First-principles data

HSE06 gives TlZn2TaO6 in R3 a calculated band gap of 3.35 eV. r2SCAN predicts that Zr2InCBi in R3m has a density of 8.26 g/cm³, an energy above competing phases of 73 meV/atom, a cohesive energy of 5.34 eV/atom and a states at Fermi level of 0.38 per eV per atom. r2SCAN gives Rh3AsTe3 in Cm (without spin polarization) a formation energy of -0.41 eV/atom. r²SCAN+U predicts that CeAc2O4S in R-3m has a volume of 18.7 Å³/atom. r2SCAN predicts that CaTiN2 in P4/nmm has a mean surface energy of the equilibrium shape of 1.26 J/m², a share of the equilibrium shape on its main form of face of 46 %, a flatness of the equilibrium shape of 1.17, an elongation of the equilibrium shape of 1, a sphericity of the equilibrium shape of 0.92 and a formation energy of a 5 nm particle of -1.501 eV per atom. PBE predicts that the (010) surface of BaPtCd2 in Cmcm has a surface energy of 0.51 J/m2. r2SCAN gives the (0 0 1) surface of ReP2 in C2/m a surface energy of 1.25 J/m2. r²SCAN+rVV10 gives Y2Ni2I in R-3m a formation energy of -0.71 eV/atom. r2SCAN predicts that Mn3Si2Te6 (manganese silicon telluride) in P-31c has a bulk modulus of 36 GPa. r²SCAN+rVV10 predicts that ThPSe in P4/nmm has a formation energy of -1.65 eV/atom. r2SCAN gives NaCu2Si in P63/mmc a magnetic moment of 0.00 μB/atom. r2SCAN gives cubic Laves phase SrPd2 a formation energy of -0.66 eV/atom. Our DFT code (LDA) predicts that the NbN/(AlN)_8/GaN stack at −2.4% strain with In in atomic layer 3 of the channel (remark: planes in order from the GaN) has a sheet density of 20.4 10¹²/cm², a mean barrier height of 1.95 eV, a least buckling of a nitride plane of 0.58 Å, a depth of the electron gas of 5.63 Å and a subband splitting of 1.21 eV. PBEsol's bands and phonons, by Fröhlich's formula gives Rb3BrCl2 in P4/mmm a Fröhlich coupling α of the more strongly coupled carrier of 10.8. HSE06 predicts that MgMo3S4 in P-1 has a calculated band gap of 1.86 eV. r2SCAN predicts that the (1 0 1) surface of defect chalcopyrite zinc gallium telluride has a surface energy of 0.37 J/m2. PBE predicts that BaYGa2 in Pmmn has a volume of 30.6 Å³/atom. r2SCAN gives Tm3Y2Pd2Tl in I-42m a formation energy of -0.65 eV/atom. r2SCAN gives cubic Ba2BiSbO6 a formation energy of -2.23 eV/atom. r2SCAN gives CeNiGe in I41md a magnetic moment of 0.27 μB/atom. r2SCAN predicts that YCo2B2 in I4/mmm has a formation energy of -0.53 eV/atom. r2SCAN predicts that Na2Be2O3 in P21/c has a volume of 8.9 Å³/atom. PBEsol gives CaScGe2 in Pmmn a density of 4.55 g/cm³ and a states at Fermi level of 0.44 per eV per atom. Our DFT code (PBEsol) predicts that BN: monolayer hexagonal BN with 2 O added, and 1 B and 2 N removed, structure 2f0f25 has an energy from the start of -2.38 eV. HSE06 gives Sr3Sn4Se7 in P21/c a calculated least direct gap of 1.40 eV. VASP (r²SCAN) gives +0.52% strained InP with Cd doping of 1 × 10¹⁶ cm⁻³ a binding energy of 43.0 meV, a rms radius of 2.39 nm and a freeze-out temperature of 108 K. VASP (HSE06 on PBE+U geometries) gives the Sr defect in 7e16 cm⁻³ doped Ga19In17N36 of thickness 1000 nm a level above the valence edge of 0.7932 eV, a log10 of the SRH lifetime of -9.40 s, an open-circuit voltage of 1.16 V and a log10 of the dark current of -13.8 A/cm². r2SCAN gives KPaIr2 in Fm-3m a volume of 20.3 Å³/atom. r²SCAN+rVV10 predicts that PtBe5 in F-43m has a density of 7.56 g/cm³, an energy above competing phases of -148 meV/atom and a cohesive energy of 4.73 eV/atom. r2SCAN predicts that LaNi4In in Cmmm has a magnetic moment of 0.00 μB/atom. r2SCAN gives SrCu2Si2 in I4/mmm a magnetic moment of 0.00 μB/atom. r2SCAN predicts that LaRh2P2 in P4/nmm has a formation energy of -1.23 eV/atom.